Relaxed structures from a DFT study of these cases:
- hydridodimethylaluminium adsorbed on a full inhibitor layer of butanethiol (bound by BuSH → C4H9S* + ½ H2; 5.6 per nm²) on bare TiN(100)
- the reaction [C4H9S]* + AlHMe2 → Me* + [C4H9S]AlHMe (AlHMe2 = hydridodimethylaluminium) at a full inhibitor layer of butanethiol (bound by BuSH → C4H9S* + ½ H2; 5.6 per nm²) on bare TiN(100)
- the reaction AlHMe2 → C2H6Al* + H* (by C-H scission, on the surface's metal atoms; AlHMe2 = hydridodimethylaluminium) at a full inhibitor layer of butanethiol (bound by BuSH → C4H9S* + ½ H2; 5.6 per nm²) on bare TiN(100)
- hydridodimethylaluminium adsorbed on a full inhibitor layer of butanethiol (bound by BuSH → C4H9S* + ½ H2; 5.6 per nm²), less one molecule per cell, on bare TiN(100)
- the reaction AlHMe2 → C2H6Al* + H* (by C-H scission, on the surface's metal atoms; AlHMe2 = hydridodimethylaluminium) at a full inhibitor layer of butanethiol (bound by BuSH → C4H9S* + ½ H2; 5.6 per nm²), less one molecule per cell, on bare TiN(100)
- the reaction [C4H9S]* + AlHMe2 → Me* + [C4H9S]AlHMe (AlHMe2 = hydridodimethylaluminium) at a full inhibitor layer of butanethiol (bound by BuSH → C4H9S* + ½ H2; 5.6 per nm²), less one molecule per cell, on bare TiN(100)

They can include metastable forms and reference structures, such as a clean host or a free molecule. Learned potentials proposed many of the starting structures, and made any amorphous part.

A slab (AlC42H97N80S10Ti80), relaxed in r2SCAN+rVV10 with the first 80 atoms held:
310
Lattice="13.3585 0 0 0 13.3585 0 0 0 30" pbc="T T F"
N 0 0 6
N 6.679 0 6
Ti 4.676 0.668 6
Ti 11.355 0.668 6
N 2.672 1.336 6
N 9.351 1.336 6
Ti 0.668 2.004 6
Ti 7.347 2.004 6
N 5.343 2.672 6
N 12.023 2.672 6
Ti 3.34 3.34 6
Ti 10.019 3.34 6
N 1.336 4.008 6
N 8.015 4.008 6
Ti 6.011 4.676 6
Ti 12.691 4.676 6
N 4.008 5.343 6
N 10.687 5.343 6
Ti 2.004 6.011 6
Ti 8.683 6.011 6
N 0 6.679 6
N 6.679 6.679 6
Ti 4.676 7.347 6
Ti 11.355 7.347 6
N 2.672 8.015 6
N 9.351 8.015 6
Ti 0.668 8.683 6
Ti 7.347 8.683 6
N 5.343 9.351 6
N 12.023 9.351 6
Ti 3.34 10.019 6
Ti 10.019 10.019 6
N 1.336 10.687 6
N 8.015 10.687 6
Ti 6.011 11.355 6
Ti 12.691 11.355 6
N 4.008 12.023 6
N 10.687 12.023 6
Ti 2.004 12.691 6
Ti 8.683 12.691 6
Ti 0 0 8.112
Ti 6.679 0 8.112
N 4.676 0.668 8.112
N 11.355 0.668 8.112
Ti 2.672 1.336 8.112
Ti 9.351 1.336 8.112
N 0.668 2.004 8.112
N 7.347 2.004 8.112
Ti 5.343 2.672 8.112
Ti 12.023 2.672 8.112
N 3.34 3.34 8.112
N 10.019 3.34 8.112
Ti 1.336 4.008 8.112
Ti 8.015 4.008 8.112
N 6.011 4.676 8.112
N 12.691 4.676 8.112
Ti 4.008 5.343 8.112
Ti 10.687 5.343 8.112
N 2.004 6.011 8.112
N 8.683 6.011 8.112
Ti 0 6.679 8.112
Ti 6.679 6.679 8.112
N 4.676 7.347 8.112
N 11.355 7.347 8.112
Ti 2.672 8.015 8.112
Ti 9.351 8.015 8.112
N 0.668 8.683 8.112
N 7.347 8.683 8.112
Ti 5.343 9.351 8.112
Ti 12.023 9.351 8.112
N 3.34 10.019 8.112
N 10.019 10.019 8.112
Ti 1.336 10.687 8.112
Ti 8.015 10.687 8.112
N 6.011 11.355 8.112
N 12.691 11.355 8.112
Ti 4.008 12.023 8.112
Ti 10.687 12.023 8.112
N 2.004 12.691 8.112
N 8.683 12.691 8.112
Ti 4.662 0.661 10.236
Ti 11.367 0.673 10.224
Ti 0.655 1.997 10.236
Ti 7.359 2.009 10.223
Ti 3.352 3.345 10.223
Ti 10.006 3.332 10.235
Ti 5.998 4.668 10.235
Ti 12.703 4.681 10.223
Ti 1.991 6.004 10.235
Ti 8.695 6.017 10.223
Ti 11.342 7.34 10.235
Ti 4.687 7.353 10.224
Ti 0.68 8.689 10.224
Ti 7.334 8.676 10.236
Ti 3.326 10.012 10.236
Ti 10.031 10.025 10.224
Ti 12.677 11.348 10.236
Ti 6.023 11.36 10.224
Ti 2.016 12.696 10.224
Ti 8.67 12.684 10.236
N 6.673 0.008 10.266
N 2.665 1.344 10.266
N 9.355 1.326 10.269
N 5.347 2.662 10.268
N 12.017 2.68 10.266
N 1.34 3.997 10.268
N 8.009 4.016 10.265
N 10.691 5.333 10.268
N 4.001 5.352 10.266
N 6.683 6.669 10.268
N 13.352 6.688 10.266
N 2.675 8.005 10.268
N 9.345 8.024 10.266
N 12.026 9.341 10.269
N 5.337 9.359 10.266
N 1.33 10.695 10.266
N 8.019 10.677 10.269
N 4.011 12.013 10.269
N 10.681 12.031 10.266
N 0.004 13.348 10.269
N 4.608 0.636 12.293
N 11.414 0.698 12.258
N 0.6 1.972 12.293
N 7.406 2.034 12.257
N 9.951 3.308 12.292
N 3.399 3.37 12.257
N 5.944 4.644 12.292
N 12.75 4.706 12.256
N 1.936 5.98 12.292
N 8.743 6.042 12.256
N 11.286 7.315 12.292
N 4.734 7.377 12.258
N 0.727 8.713 12.258
N 7.279 8.651 12.293
N 3.272 9.987 12.293
N 10.077 10.049 12.257
N 12.622 11.323 12.293
N 6.07 11.385 12.257
N 2.063 12.721 12.257
N 8.615 12.659 12.293
Ti 6.67 0.024 12.375
Ti 9.366 1.313 12.371
Ti 2.663 1.359 12.375
Ti 5.358 2.649 12.37
Ti 12.014 2.695 12.374
Ti 1.35 3.984 12.371
Ti 8.007 4.03 12.372
Ti 10.702 5.32 12.37
Ti 3.998 5.367 12.374
Ti 6.694 6.656 12.369
Ti 13.35 6.703 12.374
Ti 2.686 7.992 12.37
Ti 9.342 8.039 12.374
Ti 12.037 9.328 12.371
Ti 5.335 9.374 12.375
Ti 1.327 10.71 12.375
Ti 8.029 10.664 12.371
Ti 4.022 11.999 12.371
Ti 10.678 12.046 12.375
Ti 0.015 13.335 12.371
S 10.274 0.08 14.515
S 6.267 1.418 14.513
S 2.26 2.753 14.515
S 11.614 4.089 14.511
S 7.609 5.421 14.509
S 3.589 6.76 14.514
S 12.942 8.097 14.513
S 8.94 9.433 14.515
S 4.934 10.768 14.514
S 0.926 12.103 14.513
H 5.428 4.598 15.143
H 4.086 0.604 15.162
H 0.08 1.939 15.163
H 9.434 3.269 15.155
H 1.403 5.95 15.152
H 10.76 7.283 15.162
H 6.762 8.615 15.169
H 2.753 9.953 15.164
H 12.103 11.288 15.162
H 8.092 12.626 15.164
C 5.04 0.75 15.68
C 1.034 2.084 15.681
C 10.387 3.418 15.675
C 6.378 4.75 15.667
C 2.355 6.095 15.675
C 11.715 7.427 15.679
C 7.718 8.762 15.685
C 3.708 10.1 15.682
C 13.058 11.434 15.68
C 9.046 12.772 15.682
H 1.392 1.097 15.982
H 10.746 2.432 15.978
H 6.737 3.767 15.978
H 2.708 5.107 15.979
H 12.073 6.439 15.979
H 8.079 7.776 15.984
H 4.065 9.113 15.983
H 0.058 10.447 15.981
H 9.404 11.785 15.985
H 5.398 13.122 15.983
H 4.447 2.619 16.55
H 9.788 5.285 16.545
H 5.778 6.626 16.515
H 1.752 7.963 16.541
H 8.459 1.285 16.55
H 0.445 3.954 16.555
H 11.124 9.294 16.556
H 7.124 10.628 16.562
H 3.116 11.968 16.555
H 12.469 13.304 16.553
C 8.881 0.331 16.883
C 4.874 1.668 16.882
C 0.868 2.999 16.885
C 10.215 4.333 16.877
C 6.199 5.676 16.859
C 2.183 7.014 16.875
C 11.552 8.342 16.884
C 7.553 9.676 16.89
C 3.542 11.016 16.885
C 12.892 12.35 16.883
H 9.87 0.552 17.303
H 5.863 1.891 17.3
H 1.857 3.219 17.305
H 11.202 4.559 17.299
H 7.183 5.901 17.288
H 3.171 7.248 17.288
H 12.542 8.565 17.298
H 8.542 9.901 17.307
H 4.532 11.239 17.302
H 0.522 12.57 17.303
H 12.358 2.169 17.55
H 8.354 3.48 17.534
H 4.328 4.831 17.509
H 11.023 11.519 17.548
H 3.007 0.839 17.556
H 0.322 6.179 17.553
H 9.69 7.505 17.565
H 5.694 8.828 17.557
H 1.677 10.182 17.556
H 7.011 12.863 17.552
C 5.308 5.073 17.936
C 3.999 1.054 17.969
C 13.348 2.386 17.969
C 9.337 3.715 17.958
C 1.314 6.399 17.965
C 10.683 7.726 17.975
C 6.68 9.06 17.977
C 2.668 10.401 17.972
C 12.013 11.736 17.967
C 8.002 13.081 17.97
H 4.419 0.087 18.264
H 0.408 1.42 18.267
H 9.768 2.756 18.265
H 5.734 4.125 18.279
H 1.736 5.433 18.261
H 11.108 6.761 18.271
H 7.115 8.101 18.283
H 3.09 9.435 18.269
H 12.432 10.769 18.264
H 8.421 12.116 18.272
H 4.688 6.963 18.844
H 11.441 0.236 18.939
H 7.43 1.586 18.934
H 3.434 2.912 18.948
H 12.774 4.246 18.938
H 8.725 5.571 18.913
H 0.752 8.262 18.936
H 10.109 9.584 18.947
H 6.09 10.922 18.928
H 2.094 12.258 18.945
C 5.116 6 19.128
C 7.858 0.615 19.196
C 3.866 1.94 19.2
C 13.203 3.274 19.197
C 9.17 4.608 19.179
C 1.175 7.288 19.195
C 10.546 8.615 19.204
C 6.521 9.955 19.199
C 2.527 11.288 19.201
C 11.869 12.622 19.196
H 10.135 4.817 19.65
H 6.101 6.222 19.57
H 8.829 0.8 19.662
H 4.84 2.123 19.66
H 0.815 3.459 19.666
H 2.144 7.467 19.667
H 11.522 8.807 19.658
H 7.487 10.148 19.672
H 3.499 11.474 19.664
H 12.84 12.805 19.663
H 7.21 0.156 19.946
H 12.554 2.812 19.945
H 8.53 4.139 19.93
H 4.446 5.549 19.866
H 0.524 6.829 19.942
H 5.869 9.497 19.947
H 11.221 12.159 19.944
H 3.226 1.478 19.955
H 9.911 8.151 19.962
H 1.885 10.823 19.953
H 7.558 7.885 21.084
H 6.475 3.602 21.218
H 8.434 6.366 21.308
C 7.624 6.984 21.7
Al 5.913 6.041 21.832
H 4.834 3.69 21.862
C 5.845 4.091 21.968
H 4.604 6.904 22.127
H 7.934 7.321 22.696
H 6.218 3.757 22.942

A slab (AlC42H97N80S10Ti80), relaxed in r2SCAN+rVV10 with the first 80 atoms held:
310
Lattice="13.3585 0 0 0 13.3585 0 0 0 30" pbc="T T F"
N 0 0 6
N 6.679 0 6
Ti 4.676 0.668 6
Ti 11.355 0.668 6
N 2.672 1.336 6
N 9.351 1.336 6
Ti 0.668 2.004 6
Ti 7.347 2.004 6
N 5.343 2.672 6
N 12.023 2.672 6
Ti 3.34 3.34 6
Ti 10.019 3.34 6
N 1.336 4.008 6
N 8.015 4.008 6
Ti 6.011 4.676 6
Ti 12.691 4.676 6
N 4.008 5.343 6
N 10.687 5.343 6
Ti 2.004 6.011 6
Ti 8.683 6.011 6
N 0 6.679 6
N 6.679 6.679 6
Ti 4.676 7.347 6
Ti 11.355 7.347 6
N 2.672 8.015 6
N 9.351 8.015 6
Ti 0.668 8.683 6
Ti 7.347 8.683 6
N 5.343 9.351 6
N 12.023 9.351 6
Ti 3.34 10.019 6
Ti 10.019 10.019 6
N 1.336 10.687 6
N 8.015 10.687 6
Ti 6.011 11.355 6
Ti 12.691 11.355 6
N 4.008 12.023 6
N 10.687 12.023 6
Ti 2.004 12.691 6
Ti 8.683 12.691 6
Ti 0 0 8.112
Ti 6.679 0 8.112
N 4.676 0.668 8.112
N 11.355 0.668 8.112
Ti 2.672 1.336 8.112
Ti 9.351 1.336 8.112
N 0.668 2.004 8.112
N 7.347 2.004 8.112
Ti 5.343 2.672 8.112
Ti 12.023 2.672 8.112
N 3.34 3.34 8.112
N 10.019 3.34 8.112
Ti 1.336 4.008 8.112
Ti 8.015 4.008 8.112
N 6.011 4.676 8.112
N 12.691 4.676 8.112
Ti 4.008 5.343 8.112
Ti 10.687 5.343 8.112
N 2.004 6.011 8.112
N 8.683 6.011 8.112
Ti 0 6.679 8.112
Ti 6.679 6.679 8.112
N 4.676 7.347 8.112
N 11.355 7.347 8.112
Ti 2.672 8.015 8.112
Ti 9.351 8.015 8.112
N 0.668 8.683 8.112
N 7.347 8.683 8.112
Ti 5.343 9.351 8.112
Ti 12.023 9.351 8.112
N 3.34 10.019 8.112
N 10.019 10.019 8.112
Ti 1.336 10.687 8.112
Ti 8.015 10.687 8.112
N 6.011 11.355 8.112
N 12.691 11.355 8.112
Ti 4.008 12.023 8.112
Ti 10.687 12.023 8.112
N 2.004 12.691 8.112
N 8.683 12.691 8.112
Ti 4.663 0.661 10.237
Ti 11.366 0.674 10.226
Ti 0.655 1.997 10.237
Ti 7.358 2.009 10.226
Ti 3.351 3.345 10.226
Ti 10.006 3.333 10.237
Ti 5.999 4.669 10.237
Ti 12.702 4.681 10.226
Ti 1.991 6.005 10.237
Ti 8.694 6.017 10.226
Ti 11.342 7.34 10.236
Ti 4.687 7.353 10.226
Ti 0.679 8.689 10.226
Ti 7.335 8.676 10.236
Ti 3.327 10.012 10.236
Ti 10.03 10.025 10.226
Ti 12.678 11.348 10.236
Ti 6.023 11.36 10.226
Ti 2.015 12.696 10.226
Ti 8.67 12.684 10.237
N 6.673 0.008 10.267
N 2.666 1.344 10.267
N 9.354 1.327 10.269
N 5.347 2.663 10.269
N 12.017 2.68 10.267
N 1.339 3.998 10.269
N 8.009 4.015 10.267
N 10.69 5.334 10.269
N 4.002 5.351 10.267
N 6.683 6.67 10.269
N 13.353 6.687 10.267
N 2.675 8.006 10.269
N 9.345 8.023 10.267
N 12.026 9.342 10.269
N 5.338 9.359 10.267
N 1.33 10.695 10.267
N 8.019 10.678 10.269
N 4.011 12.013 10.269
N 10.681 12.031 10.267
N 0.003 13.349 10.269
N 4.609 0.636 12.293
N 11.414 0.698 12.259
N 0.601 1.972 12.293
N 7.406 2.034 12.26
N 9.952 3.308 12.293
N 3.398 3.37 12.26
N 5.944 4.644 12.293
N 12.75 4.706 12.259
N 1.937 5.98 12.293
N 8.742 6.041 12.26
N 11.288 7.316 12.293
N 4.735 7.377 12.26
N 0.727 8.713 12.259
N 7.28 8.651 12.293
N 3.273 9.987 12.293
N 10.079 10.049 12.257
N 12.624 11.323 12.293
N 6.07 11.385 12.26
N 2.063 12.72 12.261
N 8.616 12.659 12.293
Ti 6.671 0.024 12.377
Ti 9.365 1.314 12.371
Ti 2.663 1.359 12.377
Ti 5.357 2.649 12.371
Ti 12.014 2.695 12.377
Ti 1.35 3.985 12.371
Ti 8.006 4.031 12.377
Ti 10.701 5.321 12.371
Ti 3.999 5.367 12.376
Ti 6.694 6.657 12.371
Ti 13.35 6.703 12.376
Ti 2.686 7.993 12.37
Ti 9.343 8.038 12.375
Ti 12.037 9.329 12.37
Ti 5.336 9.373 12.375
Ti 1.327 10.71 12.376
Ti 8.03 10.665 12.37
Ti 4.022 12 12.369
Ti 10.679 12.046 12.376
Ti 0.015 13.336 12.37
S 10.274 0.081 14.515
S 6.268 1.416 14.519
S 2.26 2.748 14.517
S 11.612 4.087 14.516
S 7.602 5.423 14.518
S 3.595 6.758 14.516
S 12.946 8.095 14.516
S 8.946 9.431 14.511
S 4.937 10.761 14.518
S 0.921 12.099 14.519
H 4.089 0.604 15.179
H 0.079 1.936 15.172
H 9.432 3.276 15.174
H 5.422 4.615 15.178
H 1.414 5.944 15.166
H 10.765 7.286 15.172
H 6.77 8.615 15.173
H 2.76 9.938 15.17
H 12.095 11.29 15.166
H 8.094 12.628 15.175
C 5.047 0.748 15.692
C 1.036 2.08 15.687
C 10.39 3.42 15.687
C 6.379 4.759 15.691
C 2.369 6.089 15.683
C 11.722 7.427 15.686
C 7.728 8.761 15.684
C 3.715 10.089 15.685
C 13.049 11.434 15.684
C 9.051 12.773 15.688
H 1.393 1.091 15.985
H 10.747 2.433 15.987
H 6.735 3.772 15.993
H 2.726 5.102 15.984
H 12.078 6.438 15.984
H 8.087 7.774 15.983
H 4.075 9.105 15.992
H 0.044 10.445 15.986
H 9.409 11.786 15.988
H 5.406 13.119 15.99
H 3.129 11.966 16.543
H 8.472 1.287 16.562
H 4.466 2.618 16.569
H 0.454 3.949 16.564
H 9.81 5.292 16.563
H 5.804 6.635 16.56
H 1.783 7.958 16.558
H 11.143 9.297 16.566
H 7.142 10.629 16.56
H 12.454 13.302 16.556
C 8.891 0.331 16.892
C 4.886 1.662 16.897
C 0.874 2.993 16.892
C 10.229 4.335 16.892
C 6.218 5.678 16.893
C 2.202 7.002 16.888
C 11.563 8.34 16.893
C 7.569 9.676 16.888
C 3.544 11.012 16.882
C 12.882 12.351 16.887
H 9.88 0.546 17.312
H 5.875 1.878 17.318
H 1.864 3.21 17.311
H 11.219 4.55 17.312
H 7.208 5.891 17.315
H 3.189 7.217 17.314
H 12.553 8.554 17.312
H 8.561 9.899 17.301
H 4.529 11.228 17.312
H 0.513 12.579 17.301
H 0.323 6.185 17.543
H 1.665 10.182 17.53
H 3.015 0.832 17.555
H 12.361 2.169 17.558
H 8.355 3.515 17.555
H 4.341 4.865 17.554
H 9.692 7.515 17.559
H 5.71 8.835 17.566
H 11.018 11.52 17.562
H 7.017 12.87 17.558
C 4.002 1.053 17.98
C 13.353 2.382 17.976
C 9.346 3.725 17.974
C 5.33 5.076 17.976
C 1.314 6.389 17.965
C 10.683 7.728 17.977
C 6.701 9.062 17.978
C 2.647 10.41 17.957
C 12.01 11.737 17.976
C 8.008 13.082 17.977
H 4.425 0.088 18.285
H 0.41 1.413 18.271
H 9.759 2.755 18.27
H 5.741 4.108 18.28
H 1.724 5.416 18.255
H 11.099 6.759 18.271
H 7.128 8.1 18.279
H 3.063 9.453 18.29
H 12.43 10.768 18.269
H 8.423 12.113 18.274
H 7.453 1.588 18.946
H 3.441 2.923 18.934
H 4.771 6.945 18.938
H 6.104 10.917 18.94
H 2.037 12.293 18.886
H 11.449 0.237 18.953
H 12.788 4.24 18.952
H 8.784 5.585 18.951
H 0.766 8.246 18.954
H 10.121 9.587 18.954
C 7.869 0.611 19.207
C 3.848 1.945 19.204
C 13.213 3.266 19.208
C 9.206 4.609 19.207
C 5.187 5.97 19.202
C 1.18 7.266 19.203
C 10.543 8.611 19.209
C 6.556 9.956 19.201
C 2.466 11.327 19.159
C 11.872 12.62 19.209
H 3.453 11.55 19.599
H 8.842 0.785 19.676
H 4.814 2.115 19.689
H 0.826 3.444 19.675
H 10.177 4.785 19.676
H 6.157 6.146 19.675
H 2.152 7.429 19.674
H 11.515 8.788 19.678
H 7.53 10.167 19.652
H 12.843 12.798 19.679
H 3.178 1.498 19.943
H 4.529 5.519 19.949
H 0.525 6.806 19.947
H 1.799 10.874 19.899
H 7.215 0.157 19.954
H 12.564 2.803 19.956
H 8.554 4.148 19.952
H 9.892 8.15 19.956
H 5.933 9.488 19.966
H 11.222 12.159 19.956
H 3.849 8.876 20.864
H 5.762 11.778 21.237
H 4.769 13.241 21.268
C 3.407 9.236 21.798
Al 3.313 11.19 21.848
C 4.938 12.276 21.753
H 2.431 8.756 21.901
H 1.958 11.906 22.279
H 4.044 8.852 22.602
H 5.291 12.502 22.767

A slab (AlC42H97N80S10Ti80), relaxed in r2SCAN+rVV10 with the first 80 atoms held:
310
Lattice="13.3585 0 0 0 13.3585 0 0 0 30" pbc="T T F"
N 0 0 6
N 6.679 0 6
Ti 4.676 0.668 6
Ti 11.355 0.668 6
N 2.672 1.336 6
N 9.351 1.336 6
Ti 0.668 2.004 6
Ti 7.347 2.004 6
N 5.343 2.672 6
N 12.023 2.672 6
Ti 3.34 3.34 6
Ti 10.019 3.34 6
N 1.336 4.008 6
N 8.015 4.008 6
Ti 6.011 4.676 6
Ti 12.691 4.676 6
N 4.008 5.343 6
N 10.687 5.343 6
Ti 2.004 6.011 6
Ti 8.683 6.011 6
N 0 6.679 6
N 6.679 6.679 6
Ti 4.676 7.347 6
Ti 11.355 7.347 6
N 2.672 8.015 6
N 9.351 8.015 6
Ti 0.668 8.683 6
Ti 7.347 8.683 6
N 5.343 9.351 6
N 12.023 9.351 6
Ti 3.34 10.019 6
Ti 10.019 10.019 6
N 1.336 10.687 6
N 8.015 10.687 6
Ti 6.011 11.355 6
Ti 12.691 11.355 6
N 4.008 12.023 6
N 10.687 12.023 6
Ti 2.004 12.691 6
Ti 8.683 12.691 6
Ti 0 0 8.112
Ti 6.679 0 8.112
N 4.676 0.668 8.112
N 11.355 0.668 8.112
Ti 2.672 1.336 8.112
Ti 9.351 1.336 8.112
N 0.668 2.004 8.112
N 7.347 2.004 8.112
Ti 5.343 2.672 8.112
Ti 12.023 2.672 8.112
N 3.34 3.34 8.112
N 10.019 3.34 8.112
Ti 1.336 4.008 8.112
Ti 8.015 4.008 8.112
N 6.011 4.676 8.112
N 12.691 4.676 8.112
Ti 4.008 5.343 8.112
Ti 10.687 5.343 8.112
N 2.004 6.011 8.112
N 8.683 6.011 8.112
Ti 0 6.679 8.112
Ti 6.679 6.679 8.112
N 4.676 7.347 8.112
N 11.355 7.347 8.112
Ti 2.672 8.015 8.112
Ti 9.351 8.015 8.112
N 0.668 8.683 8.112
N 7.347 8.683 8.112
Ti 5.343 9.351 8.112
Ti 12.023 9.351 8.112
N 3.34 10.019 8.112
N 10.019 10.019 8.112
Ti 1.336 10.687 8.112
Ti 8.015 10.687 8.112
N 6.011 11.355 8.112
N 12.691 11.355 8.112
Ti 4.008 12.023 8.112
Ti 10.687 12.023 8.112
N 2.004 12.691 8.112
N 8.683 12.691 8.112
Ti 4.674 0.635 10.237
Ti 11.403 0.645 10.235
Ti 7.345 1.998 10.212
N 5.325 2.668 10.247
N 12.013 2.672 10.245
Ti 10.002 3.327 10.224
Ti 3.29 3.355 10.236
N 1.327 3.99 10.242
Ti 5.991 4.683 10.221
Ti 12.731 4.665 10.223
Ti 1.982 5.994 10.233
Ti 8.679 6.021 10.212
Ti 11.346 7.347 10.226
Ti 4.679 7.353 10.219
Ti 0.682 8.694 10.235
Ti 7.339 8.677 10.23
Ti 3.336 10.031 10.241
Ti 10.05 10.034 10.231
Ti 6.034 11.368 10.228
Ti 12.703 11.372 10.242
Ti 1.973 12.7 10.25
Ti 8.682 12.681 10.233
N 0.005 13.356 10.228
N 6.685 0.002 10.261
N 2.674 1.334 10.255
N 9.36 1.325 10.266
Ti 0.659 1.981 10.27
N 8.001 4.012 10.253
N 3.989 5.349 10.267
N 10.692 5.334 10.253
N 6.677 6.673 10.259
N 13.35 6.686 10.262
N 2.674 8.01 10.276
N 9.35 8.026 10.259
N 12.036 9.348 10.277
N 5.342 9.361 10.264
N 1.337 10.693 10.255
N 8.03 10.676 10.275
N 4.008 12.015 10.293
N 10.693 12.026 10.257
Ti 5.347 2.671 12.236
N 4.736 7.375 12.239
N 4.687 0.656 12.318
N 11.413 0.686 12.287
Ti 2.666 1.327 12.311
Ti 9.311 1.32 12.293
N 0.649 1.956 12.317
N 7.353 2.037 12.28
Ti 11.975 2.662 12.31
N 9.949 3.327 12.281
Ti 8.005 4.029 12.348
N 5.925 4.65 12.267
N 12.705 4.685 12.301
Ti 10.687 5.326 12.273
N 1.933 5.98 12.291
N 8.729 6.04 12.252
N 11.289 7.319 12.279
N 7.29 8.647 12.284
N 0.727 8.71 12.273
N 3.292 9.995 12.304
N 10.096 10.045 12.263
N 6.084 11.386 12.263
N 12.675 11.361 12.305
N 2.001 12.73 12.298
N 8.684 12.668 12.303
Ti 6.695 0.018 12.444
N 3.334 3.344 12.356
Ti 3.969 5.366 12.364
Ti 6.69 6.641 12.36
Ti 13.354 6.687 12.364
Ti 2.695 8.017 12.378
Ti 9.341 8.03 12.37
Ti 12.037 9.291 12.373
Ti 5.357 9.355 12.385
Ti 1.326 10.726 12.376
Ti 8.052 10.667 12.366
Ti 4.072 11.979 12.398
Ti 10.731 12.046 12.407
Ti 1.306 3.986 12.583
Ti 0.01 0.01 12.939
H 0.063 0.98 14.537
S 7.578 5.349 14.498
S 3.693 6.862 14.518
S 12.963 7.963 14.526
S 9.009 9.321 14.514
S 5.119 10.646 14.54
C 1.264 3.713 14.627
S 1.196 11.769 14.636
S 7.02 0.941 14.731
S 11.468 3.703 14.69
S 10.828 13.021 14.667
S 3.43 0.888 14.898
H 2.306 3.574 14.927
H 0.891 4.659 15.031
H 4.648 1.469 15.053
H 5.369 4.588 15.123
H 9.174 3.16 15.155
H 10.801 7.084 15.166
H 6.863 8.488 15.244
H 1.531 6.312 15.344
Al 13.312 2.477 15.354
H 3.059 9.788 15.449
C 6.336 4.653 15.637
H 12.572 10.766 15.567
C 10.095 3.132 15.744
C 11.766 7.209 15.672
C 7.849 8.593 15.709
C 2.523 6.31 15.791
C 4.072 9.921 15.839
H 9.12 11.778 15.757
H 6.655 3.636 15.886
H 12.136 6.209 15.919
H 8.211 7.587 15.932
C 0.219 10.963 15.939
H 10.28 2.095 16.018
H 2.78 5.279 16.039
H 4.472 8.927 16.051
H 0.689 9.991 16.115
C 10.114 12.099 16.071
H 5.578 12.903 16.051
C 6.551 0.004 16.225
H 10.69 11.189 16.25
H 7.265 12.55 16.378
H 1.75 0.645 16.498
C 2.791 0.951 16.603
H 9.688 5.045 16.616
H 5.86 6.517 16.576
H 11.172 9.019 16.657
H 7.324 10.406 16.728
H 2.088 8.136 16.827
H 3.63 11.757 16.811
C 6.238 5.534 16.875
C 11.619 8.056 16.927
C 10.009 4.054 16.953
C 7.778 9.439 16.971
H 13.045 12.744 16.992
H 3.302 0.136 17.118
H 9.443 0.495 17.091
H 2.242 2.987 17.093
C 2.482 7.142 17.055
C 4.082 10.8 17.08
H 5.894 1.809 17.174
C 0.211 11.806 17.2
C 12.943 2.164 17.272
H 7.248 5.696 17.269
H 12.615 8.275 17.33
H 8.796 9.647 17.32
C 10.041 12.965 17.319
C 6.523 0.945 17.42
C 2.92 2.206 17.447
H 3.933 2.609 17.377
H 11.01 4.176 17.38
H 5.117 11.011 17.366
H 11.879 2 17.452
H 3.49 7.28 17.459
H 1.241 12.073 17.461
H 7.525 1.349 17.584
H 8.057 3.459 17.638
H 4.335 4.853 17.616
H 9.774 7.192 17.613
H 11.04 13.324 17.582
H 0.112 1.334 17.737
H 0.601 6.299 17.668
H 5.976 8.556 17.736
H 13.222 3.074 17.817
C 9.072 3.542 18.038
C 5.362 4.958 17.981
C 10.782 7.377 18.003
H 2.311 9.978 17.982
C 1.6 6.456 18.095
C 6.993 8.763 18.087
H 11.908 10.815 18.139
H 5.709 3.946 18.223
H 11.207 6.392 18.219
H 8.423 11.9 18.244
H 9.376 2.528 18.32
H 2.004 5.456 18.287
H 7.441 7.787 18.301
C 3.341 10.206 18.272
C 12.93 11.107 18.392
H 3.796 9.249 18.546
C 9.425 12.243 18.512
H 5.008 13.271 18.544
H 0.106 10.171 18.594
C 6.012 0.316 18.71
H 10 11.337 18.731
C 2.612 1.848 18.905
H 1.682 1.275 18.951
H 8.764 5.449 19.031
H 5.015 6.821 19.045
H 6.637 12.817 18.978
H 10.253 9.167 19.11
C 5.376 5.81 19.245
H 1.051 8.211 19.249
H 6.481 10.56 19.189
H 2.881 12.092 19.247
H 3.392 1.179 19.276
C 9.068 4.428 19.277
C 10.697 8.185 19.29
C 1.489 7.221 19.405
C 6.936 9.583 19.368
H 12.456 12.942 19.441
H 1.632 3.67 19.546
C 3.333 11.125 19.486
H 8.795 0.671 19.558
H 5.351 2.168 19.632
H 6.389 5.898 19.646
C 12.933 11.979 19.639
H 3.383 3.692 19.747
H 10.065 4.483 19.721
H 11.691 8.347 19.716
C 2.496 3.06 19.816
H 7.937 9.755 19.771
H 4.346 11.315 19.847
C 9.357 13.115 19.756
C 5.986 1.31 19.865
H 2.473 7.366 19.86
H 8.381 4.05 20.037
H 4.745 5.383 20.028
H 10.088 7.678 20.041
H 0.595 12.183 19.971
H 10.354 0.05 20.09
H 6.986 1.696 20.075
H 0.863 6.691 20.126
H 6.346 9.079 20.138
H 2.762 10.688 20.309
H 12.4 11.505 20.466
H 8.865 12.597 20.583
H 5.605 0.854 20.781
H 2.379 2.76 20.859
